DFT results

NiRh4Al5 (P4/m) by MACE-MPA-0 (machine-learned potential) (remark: without LO-TO splitting) -> maximum zone-center phonon frequency (no LO-TO splitting) 346 cm^-1
thortveitite-type Co2As2O7, at 10 gigapascals by DFT (PBEsol) (remark: without LO-TO splitting) -> maximum zone-center phonon frequency (no LO-TO splitting) 985 cm^-1